{"formula": "tetragonal SrTa2Ir2", "sg": "I4/mmm", "case": "wavelength: 633, thickness: 10", "xc": "DFT-r2SCAN", "smallest principal plasma frequency ħω_p [eV]": 2.84, "ratio of the second-largest to the largest principal plasma energy": 1, "reflectivity at 633 nm [%]": 42, "LSPR quality factor −ε′/ε″ (λ = 633 nm)": 0.00, "L*": 70, "colour coordinate a*": 3}